Simulation summary

At the RPBE//rev-vdW-DF2 level, Al(CH3CH(CH2)CH3)2I adsorbed on Al/Cu-terminated η2-CuAl(001) (axes b < c < a) (remark: the same calculation in rev-vdW-DF2 missed its lab check) shows an adsorption energy E_ads (negative = bound) of -0.40 eV and a ΔE_form (ref. Al(s), CH4(g), HI(g), H2(g)) of 4.94 eV. At the PBEsol on rescaled r2SCAN geometries level, a free-standing 3.11 nm thick (110) film of CuAl2 (I4/mcm) (29 atomic layers, both faces Al-terminated and cut 1.35 Å above the next Al layer, with 4.9 H atoms/nm² adsorbed in an ordered layer on the top face, 300 K, current along [1-1-1]) (remark: not checked against measurements) shows a ballistic conductance divided by width (Gb/W) of 27.7 G₀/nm, a G_ballistic/A of 0.689 ×10¹⁵ S/m², a specific ballistic conductance (G/A) divided by its bulk value of 0.701, a σ/σ_bulk (same constant τ) of 0.528 and a ballistic conductance normalized to the clean-film value in the same crystallographic direction of 0.842. At the r2SCAN-D4//ωB97X-D3(BJ) level, the gas-phase dissociative ionization e⁻ + Nb(SiMe3)Cl4 → Nb(SiMe3)Cl3⁺ + Cl + 2 e⁻ (remark: not checked against measurements; a ground state's spin is unsure) shows a thermochemical threshold Eth(0 K) of 10.53 eV. At the r2SCAN meta-GGA level, Ga_i in O4 Si1 Zr1 (I41/amd, No. 141) (most stable configuration on the diffusion path) (remark: not checked against measurements) shows a relaxation volume for q = +3, EF at the VBM of 11.4 Å³ and a defect relaxation volume in charge state +3 at EF = E_CBM of 24.6 Å³. At the HSE06 hybrid DFT level, the In_Hf–N_O complex in monoclinic HfO2 (charge -1, spin 1/2, on the O site with 3 Hf at a mean 2.08 Å, about C1 symmetry, nucleus: Hf with 6 O at 2.04 to 2.23 Å and 1 N at 2.10 Å, 2.1 Å from the atom with the most spin) (remark: this charge is never the stable one) shows a net spin within the atom's Voronoi cell of 0.001 electrons, a spin-up minus spin-down s occupation in the atom's PAW sphere of -0.001 electrons and a Nd↑ − Nd↓ in the atom's PAW sphere of -0.003 electrons. According to DFT-LDA, a ZrSSe (Se-Zr-S from the bottom) on SnSe2 bilayer as its top layer slides from the AbC AbC into the AbC BcA stacking (bottom-up stacking notation, uppercase anions, strained into a commensurate 1×1 cell) (remark: not checked against measurements) has a lattice parameter of 3.713 Å, an electrostatic potential step change (top − bottom, in vacuum) of 72.5 mV, a 2D ferroelectric polarization (half the magnitude of the out-of-plane dipole change per area on switching) of 0.321 pC/m, a sliding activation energy out of AbC AbC stacking of 33.99 meV per unit cell, a sliding barrier per area out of AbC AbC stacking of 2.848 meV Å⁻² and a sliding barrier out of AbC BcA stacking of 5.62 meV per unit cell. According to transition-state theory on RPBE with r2SCAN+rVV10's prefactor, a single Al adatom at a close-packed step of Ag(100) (remark: the same calculation in r2SCAN+rVV10 missed its lab check on barriers) has a terrace diffusion hop rate per path at 25 °C of 2000 s⁻¹, a terrace diffusion hop rate per path at 100 °C of 160000 s⁻¹, a terrace diffusion hop rate per path at 250 °C of 2.5e+07 s⁻¹ and a terrace diffusion hop rate per path at 400 °C of 4e+08 s⁻¹. At the HSE06 + one-dimensional multiphonon theory level, As on Al's site in wurtzite AlN (P63mc) (net spin 0 μB at charge +2 and 1 μB at charge +1) (remark: one charge is never the lowest (negative U); from an extrapolated curve; near or past the s-wave limit, so it only shows fast capture; such values missed their lab check badly, and real capture can be far faster) shows a direct multiphonon-emission cross section for conduction-band electron capture at 300 K, q = +2 of 2.5e-13 cm², a direct multiphonon-emission cross section for conduction-band electron capture at 150 K, q = +2 of 4.5e-13 cm², a direct multiphonon-emission cross section for conduction-band electron capture at 450 K, q = +2 of 2.1e-13 cm², a Cn (300 K, direct multiphonon capture, defect charge q = +2 before capture) of 5.3e-06 cm³/s and a local Arrhenius activation energy of the electron-capture cross-section σn at about 300 K, trap charge +2 before capture of -0.02 eV. At the PBEsol ΔSCF on r2SCAN+rVV10 geometries level, a surface Mo atom (bonded to 10 Mo, and to N and Si of the adsorbate; 0.1 Å above the adsorbate-free surface's top heavy atom) beside reacted SiH3(NEt2) (split into C4H11NSi (on Mo) and 2 × H (on Mo)) on bare Mo(110) (coverage 0.89 per nm²) (remark: its lab check passed, but had no case like this; other products may be lower) shows an EB(Mo 3d5/2) (EF = 0, calibrated to one experimental line) of 227.87 eV and a Mo 3d5/2 binding energy shift relative to the substrate peak of -0.03 eV. At the r2SCAN meta-GGA level, Mn on Al's site in α-Al2O3 (R-3c) (net spin 4 μB at charge 0 and 5 μB at charge -1) (remark: such barriers missed their lab check, and real ones can be far lower) shows a classical electron trapping barrier from configuration-coordinate potential energy curves, defect charge 0 before capture of 0.78 eV, an activation barrier for capture of an electron at charge 0, Marcus model of 0.79 eV and a non-radiative hole-capture barrier by Marcus theory, starting from charge state -1 of 0.58 eV. According to r2SCAN meta-GGA, a Ga atom (with a share of the trapped electrons; neighbours O at 1.91, 1.96 and 2.05 Å; nearest metal Zn at 2.49 Å; 1.65 Å from the defect) at an O vacancy holding one H (charge -1; as H on metal; the missing O was bonded to 1 Ga and 2 Zn; nearest metals Zn at 1.6 Å, Ga at 1.6 Å, Zn at 2.6 Å, Zn at 2.7 Å and Zn at 3.4 Å) in amorphous mixed oxide of indium, gallium and zinc in the atomic proportions 2:1:1 (remark: a learned potential made the glass; it may ionize in a larger cell; metals trap two of the electrons, and in HSE06 such forms are almost never as stable as charge +1) has a change in s-orbital occupation in the atomic sphere relative to the same atom in the defect-free structure of 0.17. According to RPBE//r2SCAN+rVV10, the etch step (*O)3Si(OH) + HF(g) + NH3(g) → (*O)2SiF(OH) + *OH + NH3(g) (HF breaking the Si-O back bond, with NH3 as the proton's relay) on SiO2(101) (α-cristobalite) with a surface hydroxyl density of 4.9 nm⁻² in the form of single silanols (1.63 nm^2 surface supercell) (remark: not checked against measurements; a better way to the gas may need less; the product is barely a minimum) has an energy of the desorbed gaseous product relative to its adsorbed state of 0.27 eV. According to r2SCAN on r2SCAN+rVV10 geometries, a C atom (bonded to H and 2 C; one of 3 alike) of intact adsorbed pyridine on hydroxyl-covered hexagonal La2O3(0001) bearing 10.0 OH groups per square nanometer (surface concentration Γ = 0.83 nm⁻²) (remark: one of several forms of this termination; the surface is metastable, as it has a lower form) has an atoms-in-molecules (AIM) charge on C in the ground state of 0.02 e and a range (max − min) of C 1s shifts over like atoms in the initial-state approximation of 0.33 eV. At the r2SCAN+rVV10 level, a single Rh adatom supported on a WS2 monolayer sheet (remark: this method missed its lab check on barriers) shows a surface migration energy by the hopping mechanism, easiest direction of 0.769 eV. At the r2SCAN+rVV10 level, an O vacancy near the interface of Al2SiO5 on GaN(0001) (5.0 Å into the amorphous Al2SiO5 from interface 1, the Ga face, (0001), of GaN against Al2SiO5, total charge 0, reaction: the O vacancy + H2 → 2 H on its cations) (remark: one path at one site in one model; may include a change elsewhere in the stack; not checked against measurements) shows an EIS relative to neutral site + H2(g) of -0.06 eV, a transition-state energy relative to the isolated neutral site and gas-phase H2 of 1.65 eV and a final-state energy on the reaction path, measured from the unreacted neutral site and isolated H2 of -0.70 eV. At the r2SCAN meta-GGA level, Ga_C in C1 W2 (P-31m, No. 162) (most stable of the symmetry-inequivalent sites) shows a Bader charge on Ga of -0.21 e, a local magnetic moment on Ga of 0 μ_B, a relaxation volume ΔV_rel of 12.0 Å³ and a closest Ga-W contact of 2.34 Å. At the r2SCAN+rVV10 level, a Cl atom (in ClH2Si; bonded to Si) of the adsorbed product of the step O-H* + SiH2Cl2 → O-SiH2Cl* + HCl on hydroxylated wurtzite-phase ZnO(10-10) carrying 3.0 terminal and 3.0 bridging OH with 3.0 co-adsorbed H2O per nm² (surface concentration Γ = 0.75 nm⁻²) (remark: the product may have lower forms) shows a bonded Cl–Si distance of 2.08 Å and a vertical distance above the highest heavy atom of the adsorbate-free surface of 1.3 Å. According to r2SCAN meta-GGA, Zn_C in C1 Hf1 (Fm-3m, No. 225) has a Bader charge on Zn of -0.79 e, a local magnetic moment on Zn of 0 μ_B, a relaxation volume ΔV_rel of 11.1 Å³, a closest Zn-Hf contact of 2.52 Å and a closest Zn-C contact of 3.28 Å. At the HSE06 hybrid DFT level, the C_Si–Fe_i complex in diamond cubic Si (Fd-3m, No. 227) (μ_tot(q = +1) = 3 μB, μ_tot(q = 0) = 2 μB, q = 0 in a metastable atomic configuration) (remark: the pair isn't bound at some charges; such barriers missed their lab check, and real ones can be far lower) shows an activation barrier for capture of an electron at charge +1, Marcus model of 0.01 eV. According to r2SCAN ΔSCF, an O atom (neighbours Ga at 1.84 Å (which has 4 O), Ga at 1.89 Å (4 O), Ga at 1.95 Å (5 O); 2.39 Å from the defect) at an O vacancy holding one H (charge +1; as H on metal; the missing O was bonded to 4 Ga; nearest metals Ga at 1.9 Å, Ga at 2.2 Å, Ga at 2.3 Å, Ga at 2.5 Å and Ga at 3.3 Å) in amorphous indium-gallium oxide (1:5 In:Ga) (remark: not checked against measurements; a learned potential made the glass; without the cell's charged background, about 0.2 eV higher per unit of positive charge) has a ΔEB(O 1s) with respect to the pristine-film O average of 0.54 eV. At the harmonic transition-state theory on optB88-vdW//rev-vdW-DF2 level, the dissociation of BOC(CF3)(CHC(CF3)(O))* into hfac* and B* on Ir(100) (hfac: hexafluoroacetylacetonate) (remark: the same calculation in rev-vdW-DF2 missed its lab check on barriers) shows a log10 of the rate constant of the forward reaction in s⁻¹ at 200 °C of 1.0, a log10 of the rate constant of the forward reaction in s⁻¹ at 300 °C of 3.0, a log10 of the rate constant of the forward reaction in s⁻¹ at 400 °C of 4.5 and a log10 of the reverse reaction rate per site in s⁻¹ at unit coverages and 300 °C of 3.0. According to HSE06 on r2SCAN geometries, an O atom (bonded to 1 In and 3 Zn; 2.98 Å from the defect) at an O vacancy holding one H (charge +1; as H on metal; the missing O was bonded to 1 In and 2 Zn; nearest metals Zn at 1.9 Å, In at 1.9 Å, Zn at 2.4 Å, In at 3.4 Å and In at 3.5 Å) in amorphous indium-zinc oxide (2:1 In:Zn) (remark: such values missed their lab check; a learned potential made the glass) has a ¹⁷O quadrupole coupling C_Q (eQV_zz/h) of -3.22 MHz. According to RPBE//rev-vdW-DF2, the reaction CH3CH(CH3)OH* → CH3CH(CH2)OH* + H* on Rh(111) precovered with 3.0 CH2CHCH2 per nm² (1.01 nm² cell) (remark: it binds differently on the clean surface) has a TS energy shift, covered minus clean surface, gas-referenced of 0.72 eV. At the TASK on r2SCAN geometries level, InSb (F-43m) with Mg on 1.56% of the In sites (2.3×10²⁰ cm⁻³) (periodic array of neutral dopants, at the undoped r2SCAN+rVV10 lattice, no spin-orbit coupling) (remark: the same calculation in HSE06 missed its lab check) shows a blue shift of the absorption edge of 0.305 eV, a hole effective mass from the plasma frequency of 0.360 m_0 and a bare plasma frequency ωp of 0.929 eV.